Simulation summary

clean Si0.5Ge0.5(100)-p(2×2) with buckled dimers, surface Si atom (bonded to 3 Ge, and to O of the adsorbate; 0.5 Å below the adsorbate-free surface's top heavy atom) beside intact adsorbed MoO2Cl2, coverage 0.82 per nm²
functional: r2SCAN+rVV10
remark: one random arrangement of the alloy; at best metastable, as a reacted form is lower
shortest bond length Si-Ge: 2.41 Å
longest bond length Si-Ge: 2.50 Å
bond length Si-O (to the adsorbate): 1.73 Å